{"formula": "orthorhombic In3AsSb2", "sg": "Imm2, #44", "case": "(100) facet, t_film = 4.6 Å", "xc": "PBEsol+D3", "E_vac − E_CBM [eV]": 3.6}
{"formula": "Ti4CN", "sg": "I-4m2", "case": "(100) surface, 6.2 Å film", "xc": "DFT-PBEsol", "⟨dNN⟩ [Å]": 2.032, "distance between the top and bottom atomic planes of the slab [Å]": 4.387, "minimum interatomic distance [Å]": 1.976}
{"formula": "tetragonal PdCoFe2", "sg": "P4/mmm, #123", "case": "(110) facet, t_film = 3.9 Å", "xc": "DFT-PBE", "work function [eV]": 4.6}
{"formula": "calcite-type GaBO3", "sg": "R-3c", "case": "neutral B-on-Ga antisite, 40-atom cell, from the pure elements", "xc": "DFT-PBE", "defect formation energy [eV]": 1.3}
{"formula": "HfTi2N3", "sg": "Immm", "xc": "PET-MAD-S 1.6 (machine-learned potential)", "G_Hill [GPa]": 141.1, "isotropic Young's modulus in the Voigt–Reuss–Hill (VRH) scheme [GPa]": 353.3, "Poisson's ratio (Voigt–Reuss–Hill average)": 0.252, "polycrystalline longitudinal sound velocity [km/s]": 7.080, "speed of sound (shear waves, polycrystal) [km/s]": 4.079, "θD^el [K]": 619.4}
{"formula": "orthorhombic BaO2", "sg": "Pnma, #62", "case": "neutral missing oxygen atom (site 2 of 2), in the oxygen-rich limit, using a cell of 24 atoms", "xc": "PBE+D3(BJ)", "remark": "doubtful: it includes the strain energy of another functional's geometry", "defect formation energy [eV]": 0.7}
{"formula": "trigonal MoWTaP3", "sg": "P3m1, #156", "case": "substitutional carbon impurity at the phosphorus site (next to 3 Ta and 3 W), 1/12 substitution", "xc": "r2SCAN+D3(BJ)+SOC", "N(E) within ~0.4 eV of EF [states/eV per atom]": 0.374}
{"formula": "trigonal GeSi2C2Sn", "sg": "P3m1, #156", "xc": "DFT-PBEsol", "N(E) within ~0.2 eV of EF [states/eV per atom]": 0.169}
{"formula": "orthorhombic AuPd2Mn3", "sg": "Cmmm, #65", "case": "(010) facet, t_film = 12.0 Å", "xc": "DFT-PBEsol", "total magnetic moment per atom [μ_B/atom]": 2.2}
{"formula": "GeBi2Te4", "sg": "R-3m", "case": "sheet, 2 layers", "xc": "vdW-DF-cx", "ionisation energy [eV]": 5.1}
{"formula": "monoclinic AlGaO3", "sg": "C2/m, #12", "case": "(001) facet, t_film = 11.0 Å", "xc": "DFT (LDA)", "⟨dNN⟩ [Å]": 1.828, "distance between the top and bottom atomic planes of the slab [Å]": 9.653, "minimum interatomic distance [Å]": 1.801}
{"formula": "CaF2-type CoSi2", "xc": "DFT-PBE", "remark": "doubtful: it includes the strain energy of another functional's geometry", "formation enthalpy [eV per atom]": -0.4, "experiment": "formation enthalpy = -24.6 kcal/mol (298 K)"}
{"formula": "Sb2Te3", "sg": "R-3m", "case": "neutral Te vacancy (6-fold site), 35-atom cell, Te-rich", "xc": "PBEsol+D3", "remark": "doubtful: it includes the strain energy of another functional's geometry", "defect formation energy [eV]": 2.2}
{"formula": "rhombohedral NbTaLi2O6", "sg": "R3, #146", "case": "neutral missing tantalum atom, 40-atom host supercell", "xc": "DFT (LDA)", "total spin magnetic moment of the cell [Bohr magnetons]": 5, "max. atomic spin moment ms [Bohr magnetons]": 0.967}
{"formula": "MgZn3O4", "sg": "P3m1", "case": "(11-20) surface, 4.9 Å film", "xc": "vdW-DF", "E_vac − E_CBM [eV]": 3.4}
{"formula": "rhombohedral AgHF2", "sg": "R-3m, #166", "case": "neutral missing fluorine atom, 52-atom host supercell", "xc": "DFT-r2SCAN", "total spin magnetic moment of the cell [Bohr magnetons]": 1, "max. atomic spin moment ms [Bohr magnetons]": 0.058}